Calculated properties

Q: What does r2SCAN+rVV10 give for a free-standing (110) film of 8 cation layers cut from polar orthorhombic (Pca21) Hf0.5Zr0.5O2 (polar axis c, Hf and Zr in alternate planes, with 3 H2O taken up on each face per 37 Å² cell) (remark: not checked against measurements; sensitive to the arrangement of H; the k-mesh can miss a band edge)?
A: The ionisation energy (mean of both faces) is 5.88 eV, the electron affinity (mean of both faces) is 1.17 eV and the calculated band gap (counting any surface states) is 4.72 eV.

Task: estimate the PBEsol result for Si-doped monoclinic (P21/c) ZrO$_2$ with 6.25% of the cation sites substituted, the dopants filling adjacent cation planes in turn, normal to the polar phase's c axis (Zr$_{30}$Si$_2$O$_{64}$ supercell, zero stress).
Answer: mean static permittivity (at fixed strain) 19.6, lowest principal static permittivity (at fixed strain) 16.6, middle principal static permittivity (at fixed strain) 19.7 and highest principal static permittivity (at fixed strain) 22.5

Q: What does rev-vdW-DF2 give for the dissociation of adsorbed CH$_3$C(CH$_2$)CH$_2$ into adsorbed trimethylenemethane and H on Cu(111) (tmm: trimethylenemethane)?
A: The C-H distance in the transition state (breaking bond) is 1.66 Å, the magnitude of the transition state's imaginary frequency (rigid slab) is 985 cm-1, the net Bader charge on the adsorbate in the transition state is -0.41 e and the zero-point correction to the forward barrier is -0.17 eV.

Q: What does optB88-vdW//r2SCAN+rVV10 give for the reaction HfCp(NMe2)3 → C11H22HfN3* + H* (by C-H scission; HfCp(NMe2)3 = (cyclopentadienyl)tris(dimethylamido)hafnium) at a full inhibitor layer of methanesulfonic acid (bound by MeSO3H → CH3SO3* + ½ H2; 5.7 per nm²) on Ru (0001), bare (supercell area of 1.57 nm²) (remark: not checked against measurements; a higher saddle may lie on the way; an inhibitor lifts off the surface, over an unknown barrier; includes a rearrangement of the surface; the inhibitors move aside, over an unknown barrier)?
A: The transition-state energy (relative to the separated reactants) is 0.17 eV, the activation barrier (from the adsorbed state) is 1.09 eV and the shift of the transition-state energy by the inhibitor (inhibited less uninhibited surface, each at its best site) is 2.35 eV.